Cs4KCuO2Se (P4/mmm); HSE; CBM effective mass: 0.47 m0
B3 BeTe, +0.8% isotropic strain within the (111) plane; LDA; CBM effective mass: 0.35 m0
triclinic Mg4CdHgTe6 (P1, No. 1); GGA-PBEsol; CBM effective mass: 0.14 m0
CsTlZn2Sb2 (P-3m1); TASK; CBM effective mass: 0.24 m0
cubic MgNbFeAl (F-43m, No. 216); N12; CBM effective mass: 0.35 m0
cinnabar (HgS) (P3221), at 1.5 GPa; r2SCAN+D3(BJ); CBM effective mass: 0.54 m0; vs experimental value: HgS (zinc blende, F-43m) at ambient pressure: electron mass = 0.05 m_e
orthorhombic MgZn5O6 (C222, No. 21), -0.8% isotropic strain within the (010) plane; vdW-DF-cx; CBM effective mass: 0.20 m0
monoclinic Ag2CO3, -1.5% uniaxial deformation along [100]; GGA-PBEsol; CBM effective mass: 0.78 m0
rhombohedral KB2AsO6 (R-3, No. 148); SCAN; CBM effective mass: 1.02 m0
orthorhombic V2Se5 (Pmmn, No. 59); vdW-DF-cx (remark: doubtful: the gap is so narrow that the bands may be inverted); CBM effective mass: 0.90 m0
monoclinic C7H4Br2O (P21/m, No. 11), biaxially strained by +3% in the (010) plane, cell otherwise fixed; rVV10; CBM effective mass: 4.15 m0
H4Hg2N2BrCl (Pmm2); LAK; CBM effective mass: 0.49 m0